According to DFT-r2SCAN, monoclinic Be3GePN5 (P21) has a volume of 8.3 Å³ per atom.
According to optB86b-vdW, PoSe3 (Cmcm) has a volume of 28.1 Å³ per atom.
At the r2SCAN+rVV10 level, NbRe5Te8 (P1) shows a volume of 25.4 Å³ per atom.
At the DFT-r2SCAN level, monoclinic Be2GeSiN4 (Pc) shows a volume of 8.8 Å³ per atom.
According to r2SCAN+rVV10, monoclinic TeS2O8 (C2/c) has a volume of 13.4 Å³ per atom.
At the DFT-r2SCAN level, orthorhombic AlAg7Ba (Imm2) shows a volume of 22.3 Å³ per atom.
According to DFT-r2SCAN, triclinic Cr11Rb8Cs2Te16 (P1) has a volume of 36.4 Å³ per atom.
At the DFT-r2SCAN level, cubic Ta2O3F3 (I213) shows a volume of 15.5 Å³ per atom.